Computed values

optB88-vdW//rev-vdW-DF2 predicts that CCHCHCHCC adsorbed on the Rh(100) surface (remark: the same calculation in rev-vdW-DF2 missed its lab check) has a formation energy w.r.t. CH4(g) + H2(g) of 5.76 eV.
rev-vdW-DF2 gives an ordered monolayer of the phosphonic acid C10H6F17O3P (R-PO(OH)2 → RPO3H* + ½ H2, R = 1H,1H,2H,2H-perfluorodecyl) on uncoated NiAl(110) substrate (grafting density 3.46 molecules/nm², 2 per simulation cell) (remark: this kind of calculation missed its lab check) a film thickness from the topmost atom of the uncoated substrate to the topmost atom of the monolayer, ignoring hydrogen of 15.1 Å.